initially clean Ni(111) after adsorption of 6.4 S atoms per nm², 0.62 nm^2 surface supercell
functional: r²SCAN+rVV10
remark: its electronic state is in doubt
average Bader partial charge on added S in an fcc hollow with 3-fold Ni coordination: -0.47 e
d_avg(S–Ni) for fcc-hollow S adatoms each bound to 3 Ni: 2.142 angstrom

Zn2SiO4 with an amorphous structure, reaction Si-O + HF → Si-F + H-O of one molecule with one Si-O bond, for one 1.6 Å Si–O bond chosen for a low-energy transition state, attacked Si bonded to 4 O, leaving O bonded to 1 Si and 1 Zn with a bond angle of 109°
functional: rev-vdW-DF2 on r²SCAN+rVV10 geometries
remark: the same calculation in r2SCAN+rVV10 missed its lab check on reaction energies; a learned potential made the glass; other bonds change too; the search is unsure in glasses with a metal
reaction energy relative to the gas-phase molecule and the pristine glass (negative = exothermic): -0.74 eV

reaction Rh(cod)(Cp)* → Rh(cyclo[CH2CH2CHCHCH2CHCHCH])(Cp)* + H* on Rh(111) precovered with 5.1 H per nm², 1.57 nm² cell, cod: 1,5-cyclooctadiene
functional: RPBE//rev-vdW-DF2
ΔΔE_TS (covered − clean, each vs. gas phase): 0.13 eV

an extra La atom in amorphous Al2SiO5, mean over cells' lowest sites
functional: HSE06 on r²SCAN geometries
remark: not checked against measurements; a learned potential made the glass; a charge between them is left out, as it didn't stay on the guest
transition level ε(3+/+) measured from the VBM: 4.08 eV

α-Al2O3 (R-3c), Al-site As (As_Al), charge +1, spin 1/2, about C3 symmetry, nucleus: Al with 6 O at 1.85 to 1.97 Å, 3.54 Å from the atom with the most spin, mean of 3 alike
functional: r²SCAN on HSE06 geometries
remark: this charge is never the stable one; the sign means little, as η is near 1
²⁷Al CQ: 1.90 MHz

free-standing (011) slab of polar orthorhombic (Pca21) HfO2 with 8 cation layers, polar along c, each face carrying 1 H2O per 37 Å² cell, with 1 H⁺ fewer on the positive face and 1 more on the negative face
functional: one-shot HSE06 on r²SCAN+rVV10 orbitals and geometries
remark: not checked against measurements; sensitive to the arrangement of H; the k-mesh can miss a band edge
ionization potential E_vac − E_VBM at the positively polarized surface: 7.71 eV
VBM depth below the vacuum level of the negative polar face: 7.37 eV
electron affinity of the positive polar surface: 2.15 eV
electron affinity of the negative polar surface: 1.81 eV
theoretical electronic band gap (counting any surface states): 5.56 eV

Mg and Zr co-doped wurtzite AlN (8.33% and 8.33% of cation sites, respectively), (0001)-oriented film at -2% biaxial strain, single Al40Mg4Zr4N48 special quasirandom structure
functional: r²SCAN+rVV10
remark: not checked against measurements
basal-plane static dielectric constant at fixed strain: 8.38
κ33 (static, fixed strain): 10.54

gas-phase dissociation 1-C4H8 → allyl + CH3, parent molecule: 1-butene, allyl: allyl radical
functional: CCSD(T)//ωB97X-D3(BJ)
remark: not checked against measurements
bond dissociation energy at 0 K: 3.16 eV